DFT results

4H-SiC (P63mc), S on C's site next to a vacancy of C, 4H polytype, charge +1, spin 1/2, on the hexagonal site of C and the quasi-cubic site of C, about Cs symmetry, nucleus: Si with 4 C at 1.88 to 1.91 Å, 3.1 Å from the atom with the most spin, mean of 2 alike by HSE06 → net spin within the atom's Voronoi cell 0.006 electrons, s contribution to the site's PAW-sphere spin magnetisation 0.001 electrons, p contribution to the site's PAW-sphere spin magnetisation 0.002 electrons, atomic d spin population ρ$_{d}$ (PAW sphere) 0.001 electrons
baddeleyite-type HfO$_{2}$, (C$_{\mathrm{O}}$–Mg$_{\mathrm{Hf}}$) defect complex, charge 0, spin 1, on the O site with 3 Hf at a mean 2.08 Å, about C1 symmetry, nucleus: Hf with 6 O at 2.09 to 2.18 Å and 1 C at 2.34 Å, 2.34 Å from the atom with the most spin by HSE06 (remark: the ground state is unsure) → net spin within the atom's Voronoi cell 0.082 electrons, s contribution to the site's PAW-sphere spin magnetisation 0.003 electrons, p contribution to the site's PAW-sphere spin magnetisation 0.006 electrons, atomic d spin population ρ$_{d}$ (PAW sphere) 0.059 electrons